Relaxed structures from a DFT study of interstitial O near the interface of amorphous HfO2 on amorphous In3GaZn2O8

They can include metastable forms and reference structures, such as a clean host or a free molecule. Learned potentials proposed many of the starting structures, and made any amorphous part.

A periodic cell (Ga20Hf80In60O321Zn40, charge +1, net moment 1 μB), relaxed in HSE06:
521
Lattice="11 11 0 -11 11 0 0 0 26.6804" pbc="T T T"
In 1.7 9.255 0.249
O 4.338 5.81 0.328
O 4.34 16.795 0.325
In 1.706 20.254 0.268
O -5.968 11.046 0.53
O 5.015 11.102 0.532
O -7.529 8.306 0.715
O 3.459 8.303 0.711
Ga 0.822 15.09 0.747
Ga 0.838 4.09 0.752
O -0.492 5.402 0.919
O -0.505 16.405 0.912
In -1.327 1.834 0.971
In -1.376 12.845 0.951
O 0.416 7.784 1.11
Zn -5.943 12.898 1.105
Zn 4.971 12.965 1.1
O 0.404 18.797 1.118
O -3.965 5.346 1.412
Zn -4.094 7.423 1.421
Zn 6.897 7.438 1.432
O 7.436 9.668 1.439
O -3.979 16.344 1.434
O -3.578 9.685 1.466
O -2.137 7.375 1.575
O -2.146 18.373 1.579
In -1.4 9.418 1.786
In -1.411 20.424 1.8
O 0.604 2.601 1.917
In 4.802 9.549 1.896
O 0.677 10.219 1.884
In -9.093 11.955 1.918
In 1.857 11.957 1.922
O 0.575 13.612 1.914
O 0.671 21.238 1.899
O 1.945 5.077 1.967
In -6.155 9.539 1.954
Zn 7.169 11.52 1.996
O 1.934 16.088 1.952
In 3.665 6.554 2.112
In 3.65 17.558 2.094
In -2.104 5.282 2.34
Zn -3.793 11.431 2.291
Ga 0.731 6.466 2.401
O -7.445 13.172 2.439
O 3.501 13.195 2.424
Zn -5.081 15.144 2.41
Zn 5.923 15.199 2.426
In -2.114 16.29 2.353
Ga 0.727 17.474 2.399
O -1.774 11.432 2.48
O 9.177 11.447 2.519
O -4.566 13.301 2.513
O 6.417 13.355 2.461
O -1.834 3.22 2.776
O -5.629 7.65 2.756
O 5.372 7.688 2.779
O -1.845 14.231 2.781
O -7.903 10.428 2.915
O 3.081 10.435 2.917
Zn 3.017 3.841 3.271
O 2.112 7.372 3.27
Zn 2.998 14.868 3.264
O 2.107 18.381 3.265
O 4.608 5.062 3.438
O 5.734 10.827 3.383
O 4.588 16.072 3.442
O -5.243 10.723 3.545
O -0.508 16.969 3.647
O -0.508 5.975 3.657
In 1.509 9.263 3.683
In 1.511 20.273 3.687
Zn -6.799 11.862 3.846
Zn 4.152 11.898 3.812
O -0.753 9.119 3.881
Zn 7.726 13.402 3.904
O -0.774 20.119 3.893
In -0.009 3.367 4.008
Zn -3.252 13.457 3.973
In -0.011 14.374 4.007
O -3.111 5.656 4.222
O 0.619 1.297 4.321
O 0.654 12.297 4.31
O -3.101 16.663 4.264
In -1.075 11.141 4.518
In 9.902 11.127 4.54
In -1.783 7.41 4.65
In -5.258 6.61 4.658
In 5.765 6.581 4.671
In -1.762 18.394 4.672
O 1.841 4 4.763
O 1.836 15.011 4.76
O -3.741 8.116 4.866
O 7.268 8.129 4.908
O -3.008 11.694 4.942
In 6.525 9.966 5.05
O 7.932 11.644 5.028
In -4.389 9.955 5.318
O -7.54 12.32 5.512
O 3.472 12.339 5.508
O -1.232 3.646 5.647
O 7.026 14.136 5.609
O 3.824 6.916 5.661
O -9.165 9.325 5.73
O 1.85 9.325 5.734
O -3.937 14.11 5.692
O -1.201 14.694 5.654
O 3.809 17.906 5.683
Ga -2.913 4.683 5.82
Ga -2.909 15.665 5.872
In 2.605 5.267 6.22
O 4.771 9.724 6.245
In -9.48 12.116 6.244
In 2.588 16.257 6.231
O -4.689 5.532 6.34
O -6.278 9.711 6.323
In 1.523 12.088 6.252
O -4.682 16.53 6.37
O -1.106 7.903 6.536
Ga -7.672 8.477 6.505
Ga 3.354 8.482 6.494
O -0.362 11.01 6.519
O 10.652 11.019 6.534
O -0.941 18.73 6.527
Zn 5.5 14.633 6.846
O 8.522 9.684 6.936
Ga -6.759 11.404 6.924
Ga 4.261 11.399 6.885
In 7.629 12.572 6.901
Zn -5.494 14.599 6.882
Zn 0.304 9.151 6.954
In -3.389 12.428 6.953
Zn 0.322 20.138 6.978
O 7.344 10.211 7.244
O -3.574 10.363 7.197
O -2.19 5.3 7.431
O 5.631 12.486 7.392
O -5.446 12.573 7.403
O 3.834 4.266 7.497
O 1.02 5.507 7.48
O 3.828 15.228 7.488
O -2.212 16.273 7.499
O 1.032 16.452 7.525
In -0.426 3.973 7.66
In -0.427 14.936 7.676
O 0.843 2.244 7.917
Ga -1.857 7.032 7.929
O 2.767 11.242 7.906
O -8.287 11.276 7.915
O 0.853 13.204 7.921
Ga -1.816 18.006 7.943
O -1.913 2.273 8.068
O -1.922 13.286 8.071
Zn -4.637 6.053 8.166
O 2.843 8.105 8.227
Zn -4.59 17.031 8.203
O 2.781 19.106 8.23
In -0.704 11.552 8.564
In 10.349 11.58 8.583
O -3.465 7.546 8.729
O -3.428 18.54 8.746
O 0.47 9.737 8.844
O -4.662 15.062 8.823
O 6.343 15.057 8.768
O 0.445 20.742 8.868
Zn 1.482 6.709 8.977
Zn 1.475 17.696 8.989
In -3.974 9.656 9.079
O -0.598 6.997 9.278
In 7.037 9.537 9.317
O -0.58 17.994 9.31
Zn -5.573 12.313 9.421
Zn 5.449 12.278 9.437
Zn -8.862 12.92 9.355
Zn 2.139 12.904 9.359
In 4.311 4.454 9.544
In 2.58 9.742 9.532
In -8.389 9.765 9.531
In 4.309 15.439 9.539
O 5.096 10.34 9.632
O -5.992 10.382 9.565
O -1.962 10.017 9.724
O -3.704 12.221 9.725
O 7.313 12.265 9.741
In -2.987 3.359 9.766
O -0.977 4.213 9.775
O -5.729 6.389 9.824
O 9.01 10.03 9.789
In -2.974 14.324 9.756
O -0.962 15.201 9.799
O 5.298 6.398 9.865
O -7.013 13.445 9.887
O 4.007 13.421 9.873
O 2.672 5.644 10.244
Ga -0.508 8.777 10.248
O 2.668 16.632 10.248
Ga -0.501 19.773 10.274
O -0.57 1.189 10.528
O -0.567 12.167 10.517
O 1.321 8.018 10.685
O -8.695 11.428 10.736
O 2.327 11.417 10.731
O 1.327 19.023 10.713
Ga -1.206 5.885 10.766
Ga -1.197 16.87 10.786
In -3.997 7.044 10.981
O -4.357 9.06 11.144
In -4.007 17.951 11.101
In 3.778 18.155 11.141
O 1.647 2.95 11.171
O -3.001 5.25 11.152
In 3.789 7.151 11.156
O 1.662 13.936 11.179
O -2.974 16.201 11.191
O -1.842 7.641 11.319
O 6.6 8.96 11.316
In -2.468 11.545 11.251
In 8.539 11.605 11.285
O -1.855 18.623 11.331
O -7.422 9.125 11.525
O 3.545 9.117 11.549
Ga -5.838 10.114 11.533
In -0.382 3.02 11.593
Ga 5.137 10.091 11.621
In -0.382 13.997 11.58
O -2.475 2.711 11.782
Zn 0.769 11.362 11.85
O -2.479 13.658 11.772
Zn -10.239 11.361 11.863
In -7.444 12.898 11.921
In 3.566 12.904 11.92
O 4.033 4.037 12.119
In 2.029 4.765 12.099
O -0.195 9.664 12.071
O 4.053 15.048 12.098
In 2.037 15.758 12.107
O -0.21 20.663 12.083
O -0.131 5.215 12.152
O -5.58 11.868 12.217
O 5.422 11.865 12.233
O -0.117 16.203 12.167
O -5.588 6.732 12.54
O 5.381 6.703 12.591
In 1.327 8.305 12.772
In 1.313 19.296 12.787
Zn -2.956 4.216 12.912
Zn -2.953 15.137 12.932
O -2.935 10.672 13.029
O 8.052 10.686 13.033
In -1.875 8.774 13.081
In -1.894 19.779 13.081
O -0.182 1.496 13.158
O 2.588 6.573 13.159
O -0.164 12.497 13.156
O 2.605 17.576 13.158
Ga 4.949 5.048 13.303
Ga 4.976 16.08 13.269
O -8.394 11.987 13.554
O 2.618 11.993 13.555
O -5.794 9.844 13.667
O 5.19 9.847 13.691
O -0.297 7.475 13.846
O -4.615 15.067 13.816
O 6.391 15.08 13.802
O 1.223 3.914 13.939
O -0.31 18.467 13.852
Zn -5.125 8.038 13.979
Zn 5.871 8.036 14
O 1.241 14.916 13.95
O -3.267 7.72 14.09
O -3.274 18.699 14.082
Hf -4.639 11.407 14.211
Hf 6.358 11.413 14.231
Zn -7.625 10.355 14.328
O -1.8 4.589 14.416
Hf -0.026 5.568 14.368
Zn 3.359 10.363 14.35
O -1.799 15.568 14.421
Hf -0.029 16.559 14.371
O 2.235 8.754 14.644
O 2.235 19.755 14.641
Hf 1.191 2.017 14.688
Zn -1.204 11.723 14.701
Zn 9.791 11.724 14.714
Hf 1.198 13.019 14.689
O 4.305 5.283 15.031
O 4.32 16.294 15.002
O -5.79 12.915 15.105
O 5.21 12.922 15.104
Hf 3.135 17.992 15.343
Hf 3.13 6.993 15.353
O -10.504 10.945 15.394
O 0.498 10.941 15.391
O -2.924 11.466 15.384
O 8.074 11.451 15.397
Zn -2.709 6.717 15.577
Zn -2.711 17.711 15.58
O -0.554 2.436 15.665
O -6.105 7.97 15.671
O 4.892 7.969 15.686
O -0.545 13.432 15.667
O 1.484 5.901 15.815
Hf -5.177 14.89 15.794
Hf 5.823 14.897 15.778
O 1.485 16.907 15.813
O -0.989 5.949 16.247
O -5.128 10.759 16.183
O 5.861 10.763 16.191
O -8.537 13.369 16.23
O 2.469 13.372 16.234
O -0.992 16.944 16.248
O -7.877 10.708 16.283
O 3.119 10.714 16.3
Hf -1.741 3.864 16.438
O -4.046 5.449 16.388
O -3.514 13.81 16.4
O 7.487 13.808 16.391
Hf -1.735 14.855 16.443
O -4.055 16.453 16.393
Hf -9.625 9.735 16.683
Hf 1.369 9.734 16.687
Hf -6.658 12.2 16.851
Hf 4.341 12.211 16.856
O -3.355 7.939 17.066
O 7.644 7.944 17.063
Hf -5.185 8.931 17.199
Hf 5.814 8.934 17.21
O 2.476 7.824 17.256
Hf -3.213 11.919 17.317
Hf 7.787 11.925 17.326
O 4.666 14.395 17.347
O 2.481 18.828 17.255
O -0.205 8.291 17.385
O -6.344 14.387 17.352
O -0.204 19.292 17.381
O 0.143 4.117 17.596
Hf 0.645 6.414 17.637
O 0.143 15.117 17.599
Hf 0.647 17.417 17.637
O -1.528 10.693 17.67
O 9.472 10.695 17.673
Hf 2.025 3.318 17.908
Hf 2.022 14.32 17.911
O -1.751 2.089 18.248
O -2.358 4.665 18.216
O -1.747 13.09 18.24
O -2.359 15.666 18.218
Hf -1.957 8.816 18.347
O -5.053 12.271 18.326
O 5.947 12.275 18.331
Hf -1.956 19.818 18.345
Hf -3.914 6.026 18.353
O -5.687 7.395 18.433
O 5.315 7.398 18.445
Hf -3.916 17.024 18.356
O -6.501 9.901 18.522
O 4.498 9.902 18.534
O -3.777 10.026 18.522
O 7.222 10.03 18.527
O -9.71 10.68 18.476
O 1.288 10.68 18.479
O 2.183 5.188 18.709
O -7.637 12.886 18.679
O 3.366 12.894 18.682
O 2.184 16.191 18.707
O 0.901 2.146 19.128
O 0.903 13.144 19.129
Hf -0.511 0.578 19.232
Hf -0.513 11.578 19.229
O -5.016 15.806 19.329
O 5.986 15.813 19.334
Hf -0.941 3.69 19.435
Hf -7.369 8.157 19.398
Hf 3.633 8.159 19.413
Hf -0.944 14.691 19.436
O -0.305 5.893 19.505
O -2.649 7.197 19.502
Hf -5.759 13.994 19.451
Hf 5.244 14.003 19.451
O -0.306 16.894 19.504
O -2.649 18.2 19.5
O 1.522 7.74 19.763
O 1.519 18.738 19.755
O -0.979 9.501 20
Hf -5.102 10.704 20.028
Hf 5.896 10.707 20.035
O -0.979 20.501 20.001
Hf -8.5 11.688 20.094
Hf 2.497 11.69 20.093
O -4.171 13.444 20.514
O 6.824 13.447 20.526
Hf 1.538 5.796 20.632
Hf 1.538 16.796 20.632
O -1.163 1.957 20.708
O -2.28 4.51 20.733
O 3.636 6.562 20.659
O -8.278 9.729 20.746
O -6.481 12.045 20.727
O 4.516 12.046 20.729
O -1.167 12.959 20.703
O -2.28 15.515 20.733
O 3.634 17.566 20.652
O 2.721 9.734 20.755
O -5.93 9.036 20.905
O 5.069 9.038 20.915
O 0.492 4.008 21.033
O -10.359 11.201 21.004
O 0.638 11.203 21.004
O 0.491 15.009 21.032
Hf -1.692 6.352 21.138
Hf -1.69 17.357 21.134
Hf 0.71 9.092 21.194
O -6.694 14.696 21.158
O 4.3 14.699 21.152
Hf 0.714 20.089 21.188
O -3.679 10.643 21.383
O 7.324 10.646 21.387
O -8.693 12.939 21.72
O 2.303 12.938 21.72
O 0.112 6.994 21.883
O 0.113 17.999 21.881
Hf -3.512 14.498 21.993
Hf 7.492 14.5 22.003
Hf 0.327 2.164 22.075
O -2.946 7.616 22.103
Hf 0.321 13.163 22.075
O -2.948 18.622 22.1
Hf 4.393 5.498 22.235
Hf 4.397 16.505 22.227
O -4.586 5.22 22.392
O -4.587 16.221 22.39
O 2.26 5.646 22.535
O 2.262 16.654 22.533
Hf -7.096 9.156 22.597
Hf 3.9 9.161 22.605
Hf -2.787 9.532 22.663
Hf 8.219 9.534 22.662
Hf -6.843 13.159 22.658
Hf 4.154 13.164 22.652
O 1.963 8.577 22.828
O -0.773 9.417 22.798
O 1.965 19.58 22.823
O -0.77 20.421 22.799
O -2.139 5.363 23.079
O -6.789 11.05 23.122
O 4.22 11.055 23.125
O -2.136 16.375 23.077
O -2.114 2.622 23.294
O -6.209 7.387 23.269
O 4.786 7.389 23.277
O -4.804 13.374 23.262
O 6.196 13.372 23.276
O -2.107 13.63 23.279
O 4.04 4.059 23.647
O 4.035 15.064 23.633
O 0.605 0.693 23.722
O 0.595 11.694 23.719
O 0.42 3.263 23.817
Hf -3.726 6.595 23.8
Hf 1.347 6.876 23.816
O 0.424 14.265 23.814
Hf -3.726 17.587 23.793
Hf 1.352 17.883 23.817
O -2.386 10.923 24.249
O 7.285 8.645 24.26
O -3.716 8.655 24.264
O 8.614 10.916 24.269
Hf -1.28 15.227 24.548
Hf -1.284 4.227 24.559
O -7.789 12.836 24.566
O 3.204 12.842 24.559
Hf -0.489 10.266 24.685
Hf -3.462 12.717 24.672
Hf 7.53 12.719 24.684
Hf -0.475 21.263 24.685
O -7.25 9.219 24.844
O -0.061 5.922 24.911
O 3.745 9.229 24.851
O -4.863 11.211 24.945
O -0.063 16.928 24.906
O -5.238 5.828 24.998
O 5.76 5.825 25.001
O 2.809 6.323 25.045
O 6.146 11.197 24.957
O 2.812 17.324 25.044
O 0.582 8.52 25.235
O 0.6 19.524 25.239
Hf 1.171 1.922 25.255
Hf -6.872 11.131 25.265
Hf 4.129 11.145 25.264
Hf 1.165 12.918 25.255
O -2.959 3.513 25.503
O -2.574 6.254 25.481
O -2.964 14.524 25.483
O -2.583 17.262 25.485
Hf 3.853 4.363 25.612
Hf -6.503 7.414 25.584
Hf 4.487 7.411 25.573
Hf 3.833 15.368 25.594
Hf 7.321 9.871 26.035
Hf -3.699 9.909 26.068
O -0.156 0.593 26.192
O -0.397 3.14 26.213
O -1.699 9.165 26.217
O -0.159 11.592 26.191
O -0.409 14.139 26.204
O -1.684 20.158 26.21
O 2.169 3.526 26.282
Zn -4.244 4.705 26.299
O 2.158 14.525 26.281
Zn -4.225 15.721 26.306
Hf -0.966 7.126 26.361
O -5.731 14.23 26.431
O 5.261 14.219 26.376
Hf -0.966 18.122 26.364
O -8.628 11.304 26.506
O 2.367 11.307 26.5
O -4.958 8.329 26.555
O 6.025 8.339 26.555
O -3.051 11.981 26.629
O 7.949 11.975 26.674
